Calculations on mobile holes (h⁺) in monoclinic TlBa₂(OH)₇ [C2/c, No. 15] with HSE06 + SOC (remark: The holes are so heavy that they may hop rather than move in bands, which the calculation assumes) yield a Seebeck coefficient at 300 K (doping 1e+18 per cm³) of 703 μV/K, a Seebeck coefficient at 300 K (doping 1e+19 per cm³) of 504 μV/K, a Seebeck coefficient at 300 K (doping 1e+20 per cm³) of 307 μV/K and a Seebeck coefficient at 300 K (doping 1e+21 per cm³) of 117 μV/K.

With r2SCAN + SOC, we obtain for CB electrons in triclinic Ag₂W₂O₇ [P-1, No. 2] a Seebeck coefficient at 300 K (doping 1e+18 per cm³) of -638 μV/K, a Seebeck coefficient at 300 K (doping 1e+19 per cm³) of -439 μV/K, a Seebeck coefficient at 300 K (doping 1e+20 per cm³) of -243 μV/K and a Seebeck coefficient at 300 K (doping 1e+21 per cm³) of -67 μV/K.

With r2SCAN + SOC, we obtain for electrons in Lu2O2(O2) [C2/m] a Seebeck coefficient at 300 K (doping 1e+18 per cm³) of -727 μV/K, a Seebeck coefficient at 300 K (doping 1e+19 per cm³) of -528 μV/K, a Seebeck coefficient at 300 K (doping 1e+20 per cm³) of -331 μV/K and a Seebeck coefficient at 300 K (doping 1e+21 per cm³) of -144 μV/K.

Calculations on electrons in ZnPo [F-43m] with r2SCAN + SOC (remark: The undoped crystal's own electrons and holes change the coefficient by 10 μV/K or more up to 10¹⁸ per cm³ at 300 K, up to 10¹⁸ at 600 K and up to 10¹⁹ at 900 K, and the second set's often at heavier doping and lower temperature too. Those values hang on the gap, and on giving electrons and holes the same relaxation time. r2SCAN can close a real gap. HSE06 gives these bands no gap) yield a Seebeck coefficient at 300 K (doping 1e+18 per cm³) of -85 μV/K and a Seebeck coefficient at 300 K (doping 1e+19 per cm³) of -49 μV/K.

With r2SCAN + SOC, we obtain for mobile holes (h⁺) in tetragonal Cs₂PtCl₄ [P4/mmm, No. 123] (remark: The holes are so heavy that they may hop rather than move in bands, which the calculation assumes) a Seebeck coefficient at 300 K (doping 1e+18 per cm³) of 667 μV/K, a Seebeck coefficient at 300 K (doping 1e+19 per cm³) of 469 μV/K, a Seebeck coefficient at 300 K (doping 1e+20 per cm³) of 274 μV/K and a Seebeck coefficient at 300 K (doping 1e+21 per cm³) of 98 μV/K.

Calculations on mobile holes (h⁺) in rhombohedral ordered Sn₀.₂₅Ge₀.₇₅Te [R3m, No. 160] with HSE06 + SOC yield a Seebeck coefficient at 300 K (doping 1e+18 per cm³) of 204 μV/K, a Seebeck coefficient at 300 K (doping 1e+19 per cm³) of 80 μV/K and a Seebeck coefficient at 300 K (doping 1e+20 per cm³) of 90 μV/K.

Calculations on holes in Ba6Mg7H26 [Immm] with r2SCAN + SOC yield a Seebeck coefficient at 300 K (doping 1e+18 per cm³) of 634 μV/K, a Seebeck coefficient at 300 K (doping 1e+19 per cm³) of 436 μV/K, a Seebeck coefficient at 300 K (doping 1e+20 per cm³) of 238 μV/K and a Seebeck coefficient at 300 K (doping 1e+21 per cm³) of 42 μV/K.

With r2SCAN + SOC, we obtain for holes in Tl2AlF5 [Cmcm] a Seebeck coefficient at 300 K (doping 1e+18 per cm³) of 530 μV/K, a Seebeck coefficient at 300 K (doping 1e+19 per cm³) of 334 μV/K, a Seebeck coefficient at 300 K (doping 1e+20 per cm³) of 153 μV/K and a Seebeck coefficient at 300 K (doping 1e+21 per cm³) of 47 μV/K.